{"formula": "perovskite CaZrS3", "sg": "Pnma", "case": "Eu on Ca's site", "xc": "r²SCAN with HSE06 band edges", "remark": "Its formation energy is below zero at every Fermi level, so either the crystal takes up this defect in bulk, or a competing phase that would limit it isn't listed", "transition level above valence band (+1/0) [eV]": 0.82, "transition level below conduction band (+1/0) [eV]": 1.21}